DFT results

With vdW-DF2, we obtain for NiHfGe [No. 216] (keeping the TiNiGe lattice) a highest spin magnetic moment among all atomic sites of 0.000 μB.
Calculations on BiNiSc [No. 216] (keeping the YNiBi lattice) with DFT-LDA yield a highest spin magnetic moment among all atomic sites of 0.000 μB.
With DFT (PBEsol), we obtain for Ag2CuRu [P3m1] (on the lattice of Ag2CuAl) (remark: doubtful) a highest spin magnetic moment among all atomic sites of 0.442 μB.
Calculations on WCuAgTi [No. 99] with DFT (PBEsol) (remark: doubtful) yield a highest spin magnetic moment among all atomic sites of 0.133 μB.